According to PET-MAD-S 1.6 (machine-learned potential), the Au_Hf⁰ defect in tetragonal Au2ZrHfGe4 (space group P4mm) (32-atom cell, chemical potentials of the pure elements) has a defect formation energy of 3.49 eV.
According to MS-PBEl, the (110) B2 NpAs surface (film 14.6 angstroms in thickness) (remark: doubtful: it includes the strain energy of another functional's geometry) has a surface energy of 0.92 J/m^2.
According to HSE06, the V_In⁰ defect in hexagonal In3PdRh2Mg3 (space group P-62m) (27-atom cell, chemical potentials of the pure elements) (remark: doubtful: it includes the strain energy of another functional's geometry) has a defect formation energy of 1.87 eV.
According to PBEsol, Sc2Te3 (space group R-3) (remark: doubtful: the gap is so narrow that the bands may be inverted) has an effective mass of electrons of 0.91 m_0.
At the HISS level, the (11-20) rhombohedral Zn3Hg2Se2Te3 surface (space group R3m) (film 6.5 angstroms in thickness) shows a valence band maximum below the vacuum level of 6.05 eV.
At the r2SCAN level, the (101) surface of Sc3Rh2Pt (space group P4/mmm) (9.1 Å film) shows an average nearest-neighbour interatomic distance of 2.660 angstrom, a separation of the film's two opposite outermost atomic planes of 7.841 angstrom and a minimum interatomic distance of 2.565 angstrom.
According to rMS-RPBEl, triclinic Al3In4P4As3 (space group P1) has a theoretical largest eigenvalue gap in the neighborhood of the Fermi level of 1.346 eV and a theoretical energy gap between occupied and unoccupied states of 1.346 eV.
At the LDA level, the Ba_La defect in rhombohedral La2MgGeO6 (space group R-3) (on 1 of 6 sublattice sites) (remark: doubtful: the moment doesn't fit the electron count, so bands are partly filled on this k-mesh) shows a net spin magnetic moment per cell of 0.855 μ_B and a largest local magnetic moment (spin contribution) of 0.144 μ_B.
According to HSE12s, the (11-20) surface of RbAuTe (space group P63/mmc) (7.0 Å film) has a valence band maximum below the vacuum level of 4.75 eV.
According to r2SCAN, the Sb_Bi defect (next to 3 S and 3 Te) in rhombohedral Bi2S2Te (space group R3m) (on 1 of 14 sublattice sites) has a theoretical largest eigenvalue gap in the neighborhood of the Fermi level of 0.958 eV and a theoretical energy gap between occupied and unoccupied states of 0.958 eV.
According to r²SCAN-L, tetragonal ordered Ir3Sn0.25Ge0.75 (space group P-42m) (remark: doubtful: it includes the strain energy of another functional's geometry) has a mixing enthalpy with respect to I4/mcm Ir3Ge and I4/mcm Ir3Sn of 18.61 meV atom⁻¹.
According to r²SCAN+D3(BJ), the V_Li⁰ defect in rhombohedral Ti2ScLiO6 (space group R3) (supercell of 40 atoms) has a net spin magnetic moment per cell of 1 μ_B and a largest local magnetic moment (spin contribution) of 0.150 μ_B.
At the r2SCAN level, the (111) surface of ZrCd3 (space group Pm-3m) (15.0 Å film) shows a surface energy of 1.13 J/m^2.
At the HSE06 level, the (100) surface of HgSe (space group Pmn21) (15.8 Å film) shows an EA of 4.55 eV.
According to PBEsol, the V_Pt⁰ defect (next to 2 Pt, 8 Si and 4 W) in tetragonal Pt2WTiSi4 (space group P4/mmm) (supercell of 32 atoms) has a density of states N(E) averaged over approximately E_F ± 0.4 eV of 0.535 states/eV per atom.
At the r²SCAN+rVV10 level, TaW4Ir5 (space group P4/mmm) shows a V/N of 14.9 Å³ per atom.
At the TASK level, the V_Nb⁰ defect in tetragonal NbOBr3 (space group P-421m) (supercell of 40 atoms) shows a net spin magnetic moment per cell of 1.001 μ_B and a largest local magnetic moment (spin contribution) of 0.391 μ_B.
According to LDA, the (110) surface of L10 FeNi (space group P4/mmm) (3.5 Å film) has a density of states N(E) averaged over approximately E_F ± 0.2 eV of 1.009 states/eV per atom, a spin polarisation near the Fermi level of -62.91 % and a largest local magnetic moment (spin contribution) of 2.845 μ_B.
At the PBEsol level, the (0001) hexagonal ZnLi2Si surface (space group P63/mmc) (film 4.1 angstroms in thickness) shows a surface energy of 0.46 J/m^2.
According to HISS, the V_Ga⁰ defect in rhombohedral GaHf2C (space group R-3m) (supercell of 28 atoms) has a density of states N(E) averaged over approximately E_F ± 0.4 eV of 0.271 states/eV per atom.
At the LDA level, monoclinic Sb6S2Se2Te5 (space group C2/m) (remark: doubtful: it includes the strain energy of another functional's geometry) shows a heat of formation of -0.19 eV atom⁻¹.
At the r2SCAN level, a neutral Ba vacancy in Ba2AuIn3Al4 (space group P-4m2) (30-atom cell) shows a density of states N(E) averaged over approximately E_F ± 0.4 eV of 0.387 states/eV per atom.
At the r2SCAN level, the (110) orthorhombic Ni5Ge surface (space group Cmme) (film 8.1 angstroms in thickness) shows a total magnetic moment per atom of 0.41 Bohr magnetons per atom.
At the PBEsol level, the N_i⁰ defect in rhombohedral Th3N4 (space group R-3m) (supercell of 28 atoms) (remark: doubtful: the moment doesn't fit the electron count, so bands are partly filled on this k-mesh) shows a net spin magnetic moment per cell of 0.555 μ_B and a largest local magnetic moment (spin contribution) of 0.078 μ_B.
At the PET-OMat-S (machine-learned potential) level, Sn substituting for As in Pa3As4 (space group I-43d) (1 in 16) shows a substitution energy E_sub of 1.75 eV.
According to r2SCAN, the Sn_Ga⁰ defect (4-fold site) in tetragonal SnGa3Au4Ca2 (space group P-4m2) (supercell of 30 atoms) has a mean radial displacement of the defect's first coordination shell (positive outward) of 0.177 angstrom and a displacement d_max of the most displaced host atom of 0.199 angstrom.
According to r²SCAN+D3(BJ), monoclinic H2V2O5 (space group C2/m) has a density of states N(E) averaged over approximately E_F ± 0.2 eV of 0.190 states/eV per atom, a spin polarisation near the Fermi level of 100 % and a largest local magnetic moment (spin contribution) of 0.869 μ_B.
According to PET-OMat-S (machine-learned potential), orthorhombic Al3Cu7Pd2 (space group Imm2) has a V/N of 13.0 Å³ per atom.
According to r²SCAN+rVV10, the Pd_Ni⁰ defect (next to 10 Ni and 2 Pt) in monoclinic Ni3PdPt (space group C2/m) (supercell of 30 atoms) has a density of states N(E) averaged over approximately E_F ± 0.4 eV of 1.013 states/eV per atom, a spin polarisation near the Fermi level of -65.32 %, a net spin magnetic moment per cell of 18.33 μ_B and a largest local magnetic moment (spin contribution) of 0.955 μ_B.
According to HSE06, the F_O defect (site 5 of 8) in triclinic USrSe2O8 (space group P-1) (on 1 of 16 sublattice sites) has a theoretical energy gap between occupied and unoccupied states of 2.354 eV, a net spin magnetic moment per cell of 1 μ_B and a largest local magnetic moment (spin contribution) of 0.432 μ_B.
At the rVV10 level, PtV2S6 (space group C2/m) shows a K_0 of 49 GPa.
At the LDA level, the Al_Hg defect in a sheet of HgI2 (on 1 of 8 sublattice sites) (remark: doubtful) shows a work function φ of 4.94 eV.